Simulation summary

SrCuBS4 (P42/mnm); harmonic phonons in HSE06 (as a correction to r2SCAN's); per-axis RMS thermal displacement of Cu atoms at 298 K from HSE06 0.116 Å; HSE06 Cu-projected mean phonon frequency 211 cm⁻¹